Task: estimate the r2SCAN+rVV10 result for sodium tetrafluoroferrate(III) (C2).
Answer: density 3.59 g/cm³, energy above competing phases 46 meV/atom and cohesive energy 4.35 eV/atom
Measurements on NaFeF4 (NaNbO2F2 type, P21/c) find a density of 3.28 g/cm³ (single crystal, measured density).

Task: estimate the r2SCAN+rVV10 result for BaAgAl2Sn (P4/nmm).
Answer: density 5.55 g/cm³, energy above competing phases 35 meV/atom, cohesive energy 3.62 eV/atom and states at Fermi level 0.37 per eV per atom

Task: estimate the r2SCAN result for Li₂BeGeO₄ (I4̄).
Answer: density 3.56 g/cm³, energy above competing phases 18 meV/atom and cohesive energy 5.13 eV/atom

Task: estimate the r2SCAN result for SiAsH (R3).
Answer: density 3.09 g/cm³, energy above competing phases 38 meV/atom and cohesive energy 3.34 eV/atom

Q: What does r2SCAN+rVV10 give for Rb₃AcBr₆ (P2₁/c)?
A: The density is 3.92 g/cm³, the energy above competing phases is 60 meV/atom and the cohesive energy is 3.64 eV/atom.

Q: What does r2SCAN+U give for Sr₄MnO₅ (P2₁/m)?
A: The density is 5.07 g/cm³ and the energy above competing phases is 68 meV/atom.

Task: estimate the PBE result for CaSn2F6 (Pnnm).
Answer: density 2.80 g/cm³, energy above competing phases 22 meV/atom and cohesive energy 4.48 eV/atom

Q: What does PBE give for CoAl₂Si (P4₂/mnm)?
A: The density is 3.94 g/cm³, the energy above competing phases is 110 meV/atom, the cohesive energy is 4.40 eV/atom and the states at Fermi level is 0.48 per eV per atom.

Q: What does r2SCAN give for SrCaMnP₂ (Cc)?
A: The density is 3.42 g/cm³, the energy above competing phases is 95 meV/atom and the cohesive energy is 3.85 eV/atom.

Q: What does r2SCAN+rVV10 give for Cs₂Tl₅SbF₁₀ (P1)?
A: The density is 6.78 g/cm³ and the cohesive energy is 3.66 eV/atom.

Task: estimate the r2SCAN+rVV10 result for Sr2CaBr6 (Pnnm).
Answer: density 3.62 g/cm³ and cohesive energy 4.00 eV/atom

Task: estimate the r2SCAN result for KWN₂ (I4̄2d).
Answer: density 5.68 g/cm³, energy above competing phases 67 meV/atom, cohesive energy 5.14 eV/atom and states at Fermi level 0.44 per eV per atom

Q: What does r2SCAN give for BaZnSb₂ (P4/nmm)?
A: The density is 6.10 g/cm³, the energy above competing phases is 9 meV/atom, the cohesive energy is 2.90 eV/atom and the states at Fermi level is 0.10 per eV per atom.
Experimentally, BaZnSb2 (SrZnBi2 type, I4/mmm) has a density of 6.12 g/cm³ (single crystal, X-ray density, X-ray diffraction).

Task: estimate the PBE result for hexagonal close-packed rhenium.
Answer: density 20.68 g/cm³, cohesive energy 7.84 eV/atom and states at Fermi level 0.78 per eV per atom
When it is measured, the density is 21.02 g/cm³ (hcp, 293 K) and the cohesive energy is 8.03 eV per atom (hexagonal).

Q: What does r2SCAN give for Mg₃Ru (P4/mmm)?
A: The density is 4.02 g/cm³, the energy above competing phases is 139 meV/atom, the cohesive energy is 2.81 eV/atom and the states at Fermi level is 0.60 per eV per atom.

Task: estimate the r2SCAN result for CsSr₂ReO₆ (Pc).
Answer: density 6.23 g/cm³, energy above competing phases 61 meV/atom and cohesive energy 5.32 eV/atom

Q: What does r2SCAN+rVV10 give for O₂H₅Br (C2/m)?
A: The density is 2.31 g/cm³ and the cohesive energy is 3.28 eV/atom.
In experiments on O2H5Br (solid, P21/c), the density is 2.11 g/cm³ (258 K).

Task: estimate the r2SCAN result for K₂Ga₂Pb (I4/mmm).
Answer: density 4.25 g/cm³, energy above competing phases 95 meV/atom, cohesive energy 2.23 eV/atom and states at Fermi level 0.22 per eV per atom

Q: What does r2SCAN+rVV10 give for La₈I₇ (P6̄m2)?
A: The density is 6.44 g/cm³ and the cohesive energy is 4.06 eV/atom.

Q: What does PBEsol give for antiperovskite Cr₃GaN?
A: The density is 7.40 g/cm³ and the states at Fermi level is 1.02 per eV per atom.

Q: What does r2SCAN give for Sr2AsF (P21/c)?
A: The density is 4.33 g/cm³, the energy above competing phases is 17 meV/atom and the cohesive energy is 4.25 eV/atom.

Q: What does r2SCAN+rVV10 give for Mg₃MnO₄ (Pm3̄m)?
A: The density is 4.12 g/cm³, the energy above competing phases is 30 meV/atom and the cohesive energy is 5.26 eV/atom.

Task: estimate the PBE result for LaRhPb2 (Cmcm).
Answer: density 10.55 g/cm³, energy above competing phases 11 meV/atom, cohesive energy 4.46 eV/atom and states at Fermi level 0.45 per eV per atom

Q: What does r2SCAN give for RbU₂O₆ (Pmc2₁)?
A: The density is 6.85 g/cm³ and the cohesive energy is 6.40 eV/atom.